Formula  Symmetry  Case  Functional  Remark  Result
monoclinic VTiSi4  P2_1/m  Zn_Si defect (site 3 of 4), doped with 12.5% zinc  SCAN  -  electronic DOS in a window of about ±0.4 eV centered on the Fermi energy 0.319 states/eV per atom
tetragonal CrNb2B2  P4/mbm  -  DFT (PBE)  -  electronic DOS in a window of about ±0.4 eV centered on the Fermi energy 0.362 states/eV per atom
Al4B4P5N3  Imm2  -  r2SCAN meta-GGA  -  electronic DOS in a window of about ±0.4 eV centered on the Fermi energy 0.095 states/eV per atom
trigonal Nb4Se7Te  P3m1  -  DFT-LDA  doubtful  electronic DOS in a window of about ±0.4 eV centered on the Fermi energy 0.737 states/eV per atom
Si3C2  R-3m  neutral F interstitial, 40-atom cell  r2SCAN+rVV10  -  electronic DOS in a window of about ±0.4 eV centered on the Fermi energy 0.087 states/eV per atom
orthorhombic tungsten semicarbide  -  v_W[0] defect, supercell size: 24 atoms  r2SCAN meta-GGA  -  electronic DOS in a window of about ±0.4 eV centered on the Fermi energy 0.419 states/eV per atom
monoclinic NbHfO4  Pc  -  MS2  doubtful: the average over energy may be far from the value at the Fermi level itself, and can even change the other way  electronic DOS in a window of about ±0.4 eV centered on the Fermi energy 0.394 states/eV per atom
cubic TiHf3N4  Pm-3m  vanadium atom occupying a titanium lattice site, substituted fraction x = 1/4  DFT (PBE)  doubtful  electronic DOS in a window of about ±0.4 eV centered on the Fermi energy 0.374 states/eV per atom; total magnetic moment per cell 1.487 μB; max. atomic spin moment ms 1.629 μB